DFT results

When orthorhombic CaMnP₂ (space group Pnma, #62) is calculated with DFT-HSE06, the calculated bandgap energy is 0.00 eV.

We ran r2SCAN+rVV10 on C13H18N2O4 (space group Cc) and found that its calculated bandgap energy is 3.28 eV.

When monoclinic ordered In₀.₅Al₀.₅F₂ (space group C2/c, #15) is calculated with DFT-r2SCAN, the calculated bandgap energy is 2.80 eV.

We ran DFT-HSE06 on orthorhombic potassium manganate (K₂MnO₄) (space group Pnma, #62) and found that its calculated bandgap energy is 1.83 eV.